rutile SnO2 [P42/mnm, no. 136], (Ta_Sn + Al_Sn) complex, charge 0, atom: Ta with 6 O at 1.95 to 2.07 Å, part of the defect by PBEsol ΔSCF on r2SCAN geometries (remark: such values missed their lab check, which had only other elements; the frozen core may make Ta's shifts 10 to 20% too large) → Ta 4f core-level shift with respect to Ta_Sn in the +1 charge state -0.42 eV